- ZnTe, uniaxially strained by +2.4% along [001], zero transverse strain: DFT (LDA) total energy per atom referenced to zero strain 3.126 meV per atom, σ_uniaxial (tensile > 0) 1.857 GPa
- davemaoite (CaSiO3) (space group Pm-3m), under biaxial strain of +4.5% in the (110) plane: DFT-r2SCAN total energy per atom referenced to zero strain 59.09 meV per atom, average in-plane stress (σxx + σyy)/2 (tensile > 0) 21.30 GPa
- SrMg2N2 (space group P-3m1), under biaxial strain of +1% in the (0001) plane: DFT-r2SCAN total energy per atom referenced to zero strain 1.883 meV per atom, average in-plane stress (σxx + σyy)/2 (tensile > 0) 2.191 GPa
- FeNi3Al4 (space group P4/mmm), under biaxial strain of +1.2% in the (100) plane: EAM (force field) total energy per atom referenced to zero strain 0.609 meV per atom, average in-plane stress (σxx + σyy)/2 (tensile > 0) 0.588 GPa
- α-quartz SiO2, under biaxial strain of -2% in the (0001) plane: PET-OMAD-S (machine-learned potential) total energy per atom referenced to zero strain 2.648 meV per atom, average in-plane stress (σxx + σyy)/2 (tensile > 0) -1.681 GPa
- α-Al4SiC4, uniaxial strain ∥ [1-100]: +3%: AM05 total energy per atom referenced to zero strain 9.568 meV per atom, σ_uniaxial (tensile > 0) 9.039 GPa
- SnSi3Ge6 (space group Cm), sheared by +1.12% between the [010] and [100] axes: SevenNet-0 (machine-learned potential) total energy per atom referenced to zero strain 0.184 meV per atom, τ 0.221 GPa
- In4Sb3P (space group Cm), uniaxially strained by +2% along [001], zero transverse strain: DFT-PBEsol total energy per atom referenced to zero strain 2.933 meV per atom, σ_uniaxial (tensile > 0) 1.471 GPa
- ilmenite-type ZnSiO3 (space group R-3), -2.25% uniaxial strain along [1-100]: DFT-r2SCAN total energy per atom referenced to zero strain 5.179 meV per atom, σ_uniaxial (tensile > 0) -8.119 GPa
- TaP (space group I41md), uniaxial strain ∥ [001]: -2.4%: PET-MAD-S 1.6 (machine-learned potential) total energy per atom referenced to zero strain 5.219 meV per atom, σ_uniaxial (tensile > 0) -4.582 GPa
- Mg2CdHg4S7 (space group R3m), +1.5% biaxial strain in the (0001) plane, other dimensions held: AM05 total energy per atom referenced to zero strain 4.552 meV per atom, average in-plane stress (σxx + σyy)/2 (tensile > 0) 1.885 GPa
- SnSTe (space group I212121), -3% uniaxial strain along [100], other dimensions held: DFT-PBEsol total energy per atom referenced to zero strain 3.163 meV per atom, σ_uniaxial (tensile > 0) -1.068 GPa
- Mg2HfZrN4 (space group P2/m), under biaxial strain of +1.2% in the (010) plane: MS1 total energy per atom referenced to zero strain 3.929 meV per atom, average in-plane stress (σxx + σyy)/2 (tensile > 0) 5.164 GPa
- Ga2AlP2As (space group P3m1), under biaxial strain of +3.6% in the (0001) plane: GFN1-xTB (tight binding) total energy per atom referenced to zero strain 23.61 meV per atom, average in-plane stress (σxx + σyy)/2 (tensile > 0) 4.462 GPa
- Sr2Au3Ge (space group R-3m), under biaxial strain of +1.5% in the (0001) plane: DFT-PBEsol (remark: doubtful) total energy per atom referenced to zero strain 4.056 meV per atom
- In3AlAs4 (space group P3m1), +1.5% biaxial strain in the (0001) plane, other dimensions held: PET-OMAD-S (machine-learned potential) total energy per atom referenced to zero strain 4.902 meV per atom, average in-plane stress (σxx + σyy)/2 (tensile > 0) 1.892 GPa
- FePdPt2 (space group P4/mmm), uniaxial strain ∥ [110]: +1.5%: PET-OMat-S (machine-learned potential) total energy per atom referenced to zero strain 2.165 meV per atom, σ_uniaxial (tensile > 0) 3.006 GPa
- TlCoCl3 (space group P63/mmc), under biaxial strain of -0.8% in the (10-10) plane: DFT-r2SCAN (remark: doubtful: the cells may be in different spin or electronic states, so their differences needn't come from the stated change) total energy per atom referenced to zero strain -0.284 meV per atom, average in-plane stress (σxx + σyy)/2 (tensile > 0) -0.231 GPa
- InAl2P3 (space group P3m1), under biaxial strain of +0.5% in the (0001) plane: GFN1-xTB (tight binding) total energy per atom referenced to zero strain 0.481 meV per atom, average in-plane stress (σxx + σyy)/2 (tensile > 0) 0.660 GPa
- InAl2BN4 (space group P-42m), +3% biaxial strain in the (001) plane, other dimensions held: CHGNet 0.3.0 (machine-learned potential) total energy per atom referenced to zero strain 24.43 meV per atom, average in-plane stress (σxx + σyy)/2 (tensile > 0) 11.31 GPa
- B19 NbPt, sheared by +5.4% between the [010] and [001] axes: PET-OMat-S (machine-learned potential) total energy per atom referenced to zero strain 10.20 meV per atom, τ 3.181 GPa
- Ca4H6BrCl (space group C2/m), under biaxial strain of -0.75% in the (010) plane: DFT-r2SCAN total energy per atom referenced to zero strain 0.473 meV per atom, average in-plane stress (σxx + σyy)/2 (tensile > 0) -0.709 GPa
- KAg2SbSe4 (space group I-42m), under biaxial strain of -0.5% in the (100) plane: DFT-r2SCAN total energy per atom referenced to zero strain 0.073 meV per atom, average in-plane stress (σxx + σyy)/2 (tensile > 0) -0.106 GPa
- Cs3F2Br (space group P-3m1), under biaxial strain of -4.5% in the (10-10) plane: PET-OMat-S (machine-learned potential) total energy per atom referenced to zero strain 11.66 meV per atom, average in-plane stress (σxx + σyy)/2 (tensile > 0) -1.217 GPa
- chalcopyrite BeSiN2, under biaxial strain of -1% in the (110) plane: DFT-r2SCAN total energy per atom referenced to zero strain 3.353 meV per atom, average in-plane stress (σxx + σyy)/2 (tensile > 0) -6.112 GPa
- MgZnO2 (space group P-4m2), -2% biaxial strain in the (001) plane: rigid-ion Morse (force field) total energy per atom referenced to zero strain 2.342 meV per atom, average in-plane stress (σxx + σyy)/2 (tensile > 0) -1.660 GPa
- BaLuO6I (space group P312), (0001) biaxial strain, ε∥ = +3%, ε⊥ = 0: DFT-HSE06 (remark: doubtful: two programs disagree under PBEsol) total energy per atom referenced to zero strain 23.51 meV per atom
- GaB4As3PSb (space group P1), -2.4% uniaxial strain along [100]: SG4 total energy per atom referenced to zero strain 5.091 meV per atom, σ_uniaxial (tensile > 0) -4.324 GPa
- Pb3SnSeTe3 (space group P4/mmm), +3% biaxial strain in the (001) plane, other dimensions held: SCAN total energy per atom referenced to zero strain 21.23 meV per atom, average in-plane stress (σxx + σyy)/2 (tensile > 0) 3.160 GPa
- B20 RuGe (space group P213), +2% uniaxial strain along [111], other dimensions held: BEEF-vdW total energy per atom referenced to zero strain 5.219 meV per atom, σ_uniaxial (tensile > 0) 5.791 GPa
- Mg5ZnTe6 (space group P-31m), uniaxial strain ∥ [0001]: +2%: r2SCAN+rVV10 total energy per atom referenced to zero strain 2.827 meV per atom, σ_uniaxial (tensile > 0) 1.776 GPa
- Ba2CuAuO4 (space group P4/mmm), under biaxial strain of -1% in the (100) plane: SevenNet-0 (machine-learned potential) total energy per atom referenced to zero strain 1.492 meV per atom, average in-plane stress (σxx + σyy)/2 (tensile > 0) -1.347 GPa